Simulation summary

* atomic Si on the mixed Al/Co-terminated CoAl(110) surface: r²SCAN+rVV10//rev-vdW-DF2 (remark: the same calculation in rev-vdW-DF2 missed its lab check; the slab's lower magnetic state isn't used) E_f (vs. SiH4(g), H2(g)) -0.76 eV
* F atom transfer from adsorbed SiH2F2 to the Si-terminated NbSi2(10-12) surface, leaving SiH2F*: RPBE//rev-vdW-DF2 activation barrier relative to the adsorbed reactant 0.55 eV, transition-state energy relative to the gas-phase reactant 0.39 eV
* gas-phase reaction Nb(NEt2)5 → NbH(NEt2)4 + EtN=CHMe: r²SCAN-D4//PBE0-D3(BJ) (remark: not checked against measurements) enthalpy of activation at 298 K (one step) 135.3 kJ mol⁻¹
* amorphous In-Zn oxide (In:Zn = 5:1), O atom (bonded to 3 In at 2.08 to 2.17 Å), defect-free, quenched sample 1: HSE06 on r²SCAN geometries (remark: such values missed their lab check; a learned potential made the glass) ¹⁷O quadrupolar coupling constant C_Q 3.76 MHz
* w-AlN:In with In at 8.33% of cation sites, (0001) film, -1% biaxial strain, one Al44In4N48 SQS, lowest-barrier unconstrained switching path found, 48 f.u.: r²SCAN (remark: not checked against measurements) polarisation switching barrier 92.9 meV per formula unit
* [Ru(NH3)(H2O)5]²⁺(aq), octahedrally coordinated, singlet spin state: ωB97M-V/SMD//B3LYP-D4 with no outer waters partial charge on Ru from IAO population analysis 0.90 e, intrinsic atomic orbital charge on the ammonia ligand 0.26 e, mean IAO partial charge on the H₂O ligands 0.17 e, intrinsic atomic orbital (IAO) charge of the most positive hydrogen 0.435 e
* Ti5Si3 (P63/mcm), (0001) surface, outer planes as cut: Ti3Si3/Ti2/Ti3Si3/Ti2 at depths of 0.0/1.3/2.6/3.8 Å: RPBE//rev-vdW-DF2 (remark: not checked against measurements) γ_surf (at mid-range chemical potentials) 1.7 J m⁻²
* gaseous WHF3, name: trifluorohydridotungsten: PBE0-D3(BJ)//ωB97X-D3(BJ) (remark: not checked against measurements) IE_v 9.08 eV, adiabatic ionization energy (AIE) 8.61 eV, E(neutral) − E(anion) with both at the neutral equilibrium geometry 0.31 eV
* 2×1-reconstructed Ge(001), otherwise Cl-terminated, reaction SiH4(g) → SiH3* + H* (dissociative adsorption) at the two atoms of one dimer (bare Ge and bare Ge), slab model with a 2.56 nm² lateral cell: r²SCAN+rVV10 d(Si–Ge) at the TS (bond formed) 2.80 Å, d(H–Ge) at the TS (bond formed) 1.63 Å, TS bond length of the Si–H bond that is cleaved 1.87 Å, lower bound on the TS imaginary frequency 330 cm-1
* a-In–Ga–Zn–O with cation ratio In:Ga:Zn = 2:3:1, O atom (bonded to 3 Ga and 1 Zn; 3.50 Å from the defect) at an O vacancy (charge 0; the missing O was bonded to 1 In and 2 Ga; nearest metals Ga at 1.5 Å, Ga at 1.5 Å, In at 2.3 Å, Ga at 2.7 Å and Ga at 3.5 Å): r²SCAN (remark: such values missed their lab check; a learned potential made the glass) ¹⁷O quadrupolar coupling constant C_Q 2.63 MHz, EFG asymmetry parameter η 0.67
* H interstitial near the amorphous HfO2/amorphous InGaZnO4 interface, amorphous HfO2 layer, 0.3 Å away from interface 1, bonded to 1 oxygen when the charge is +1, and to 1 indium and 1 zinc when it is -1: HSE06 (remark: one site in one model; shallow levels aren't counted) charge state stable throughout the band gap of amorphous InGaZnO4 1 e
* amorphous InGaZnO4, H atom (neighbours Zn at 1.71 Å (which has 3 O), In at 1.82 Å (4 O); nearest O at 2.59 and 2.68 Å) at an O vacancy holding two H (charge 0; as two H on metals; the missing O was bonded to 2 In, 1 Ga and 1 Zn; nearest metals In at 2.1 Å, Zn at 2.2 Å, Ga at 2.3 Å, In at 2.6 Å and Zn at 3.0 Å): LAK on r²SCAN geometries (remark: such values missed their lab check, which had only other elements; a learned potential made the glass) electric quadrupole coupling constant C_Q of the ²H nucleus 0.073 MHz, EFG asymmetry parameter η 0.26
* amorphous phase of Al2SiO5, reaction Al-O + H2O → Al-OH + H-O of one molecule with one Al-O bond, a single typical 1.81 Å bond between the attacked Al (bound to 4 O) and the leaving O (bound to 3 Al, angles to the bond 110° and 115°): r²SCAN+rVV10 (remark: not checked against measurements; a learned potential made the glass; other bonds change too; the search is unsure in glasses with a metal) energy of the molecular precursor state relative to the gas-phase molecule plus the empty glass -0.54 eV
* reaction Al(acac)(CH3)* → Al(acac)* + CH3* on Mo(111), acac: acetylacetonate: harmonic transition-state theory on r²SCAN+rVV10//rev-vdW-DF2 (remark: the same calculation in rev-vdW-DF2 missed its lab check on barriers) log₁₀ of the forward rate constant k_f (s⁻¹) at 200 °C 6.0, log₁₀ of the forward rate constant k_f (s⁻¹) at 300 °C 7.2, log₁₀ of the forward rate constant k_f (s⁻¹) at 400 °C 8.1, log₁₀(k_−1/s⁻¹), reverse step, per site with θ = 1 for each reacting adsorbate, T = 300 °C 8.1
* SiF2 adsorbed on a β-Si3N4(0001) surface terminated with 6.0 NH2 nm⁻² and 6.0 NH nm⁻², adsorbed without dissociation, 0.67/nm²: RPBE-D3//r²SCAN+rVV10 (remark: not checked against measurements; at best metastable, as a reacted form is lower in r2SCAN+rVV10) adsorption energy (negative if bound) -1.12 eV
* H/Si(001)-(2×1), band of the Si-H stretch of SiH2 bonded to two Si (the higher in wavenumber of 2 such; one mode per cell) at the reacting site before the step H* + H* → H2(g) (with both atoms from the first of two neighbouring top atoms that aren't dimerised (SiH-H and GeH-H); each site atom also has an outer H), computational cell 2.4 nm² in area: rev-vdW-DF2 average length of the stretching bonds 1.498 Å